First-principles data

Calculations on the reaction Ru(tmm)(CO)3 → Ru(tmm)(CO)2* + CO (Ru(tmm)(CO)3 = tricarbonyl(trimethylenemethane)ruthenium) at a full inhibitor layer of (dimethylamino)trimethylsilane (bound by SiMe3(NMe2) → SiC3H9* + C2H6N*; 0.8 per nm²) on HfO₂ (amorphous, bare surface) (1.19 nm² cell, gas at 10 Pa) with transition-state theory on ωB97M-V//r²SCAN+rVV10 (remark: not checked against measurements; one patch of a glass that a learned potential made; with estimated vibrations) yield a log10 of the net rate per site in s⁻¹, ignoring competing reactions (150 °C) of -8.0, a log10 of the net rate per site in s⁻¹, ignoring competing reactions (250 °C) of -6.7 and a log10 of the net rate per site in s⁻¹, ignoring competing reactions (350 °C) of -5.7.
Calculations on the reaction C4H7O2* → C4H7O* + O* at a full inhibitor layer of butanoic acid (bound by nPrCOOH → C4H7O2* + ½ H2; 5.6 per nm²) on clean (100) surface of TiN (1.78 nm² cell) with transition-state theory on optB88-vdW//r²SCAN+rVV10 (remark: r2SCAN+rVV10 missed its lab check on layers' densities and losses; with estimated vibrations) yield a log10 of the rate constant of the forward reaction in s⁻¹ (250 °C) of -8.2.